| formula | space group | system | method | remark | result |
|---|---|---|---|---|---|
| 4H-silicon carbide | - | defect pair of substitutional vanadium on the silicon site and substitutional scandium on the silicon site, 4H polytype, charge -1, spin 1/2, on the quasi-cubic site of Si and the quasi-cubic site of Si, about C1 symmetry, nucleus: V with 4 C at 1.88 to 2.00 Å, part of the defect and with the most spin | PBEsol on HSE06 geometries | - | local spin population from Voronoi analysis 0.890 electrons |
| atomic F adsorbed on Ru(0001) precovered with 11.8 F per nm² | - | 1.02 nm² cell | RPBE//rev-vdW-DF2 | the same calculation in rev-vdW-DF2 missed its lab check on clean surfaces | Ead (negative = bound) -2.78 eV; change in adsorbate binding energy from the clean surface (positive = weakened, negative = strengthened) 0.96 eV |
| diamond-cubic Ge | Fd-3m | As on Ge's site next to a vacancy of Ge, net spin 1 μB at charge 0 and 0 μB at charge -1 | HISS + one-dimensional multiphonon theory with HSE06 coupling | the spin is unsure; a lower electronic state was found; from an extrapolated curve; near or past the s-wave limit, so it only shows fast capture; such values missed their lab check badly, and real capture can be far faster | direct multiphonon hole capture cross-section at 300 K, charge state -1 4.6e-14 cm² |
| amorphous InGaZnO4 of low density (4.75 g/cm³) | - | Ga atom (bonded to 4 O; 3.61 Å from the defect) at an O vacancy holding two H (charge 0; as two H on metals; the missing O was bonded to 2 In, 1 Ga and 1 Zn; nearest metals In at 2.0 Å, Ga at 2.3 Å, Zn at 2.6 Å, In at 2.6 Å and Zn at 3.5 Å) | DFT (r2SCAN) | such values missed their lab check; a learned potential made the glass; includes a lasting rearrangement of the glass | ⁷¹Ga C_Q 23.1 MHz; asymmetry ηQ of the quadrupole coupling tensor 0.47 |
| single adatom of S on a one-layer-thick MoTe₂ sheet | - | - | HSE06+D3(BJ)//r2SCAN+rVV10 | not checked against measurements | Ead, free-atom reference (negative for exothermic adsorption) -2.219 eV |
| β-Si3N4(0001) with 6.0 NH2 and 6.0 NH per nm² | - | band of the symmetric N-H stretch of hydrogen-bonded NH2 bonded to Ru and Si (one mode per cell) at the reacting site after the step Ru(chd)(CO)3 → Ru(chd)(CO)2* + CO (chd = 1,3-cyclohexadiene), 1.5 nm² cell | rev-vdW-DF2 | such values missed their lab check in r2SCAN+rVV10; the product may have lower forms | band position (harmonic approximation) 3278 cm-1 |
| reaction H2* → 2 H* on Ni/Si-terminated NiSi(010) (axes b < a < c) | - | - | harmonic transition-state theory on RPBE//rev-vdW-DF2 | the reactant is unbound in this method, so this means little | log10(k1/s⁻¹), forward step, T = 200 °C 9.4; log10(k1/s⁻¹), forward step, T = 300 °C 10.0; log10(k1/s⁻¹), forward step, T = 400 °C 10.4 |
| clean TiN(100) | - | I atom (bonded to Ti of the surface) of the adsorbed product of the step SiH2I2 → SiH2I* + I*, coverage 0.86 × 10¹⁴ cm⁻² | PBEsol ΔSCF on r2SCAN+rVV10 geometries | its lab check passed, but had no case like this; the program warned about the relaxation's electronic state; the product may have lower forms | binding energy of the I 3d5/2 photoemission line (zero at the Fermi level, calibrated using one measured line) 618.99 eV |